- amorphous InGaZnO4, O atom (bonded to 2 Ga and 1 Zn; 3.70 Å from the defect) at interstitial H (charge +1; as a hydroxyl; nearest metals Ga at 2.4 Å, Ga at 2.5 Å, Zn at 2.7 Å, Ga at 3.0 Å and Ga at 3.1 Å): r²SCAN (remark: not checked against measurements; a learned potential made the glass; without the cell's charged background, about 0.2 eV higher per unit of positive charge; with the core hole its sign may differ) initial-state contribution to the O 1s binding energy shift from the average over O atoms in the defect-free film 0.30 eV, O 1s binding energy shift in the initial-state approximation, relative to the same atom without the defect 0.23 eV